DFT results

compound & symmetry & case & functional & ionisation energy [eV] \\
\hline
MgSiPAs(010) surface & Cc & 16.5-Å-thick slab & LDA & 5.45 \\